Calculated properties

compound & symmetry & method & formation energy [eV per atom] \\
\hline
LaHI2 & P6_3/mmc, hexagonal & DFT-LDA & -1.65 \\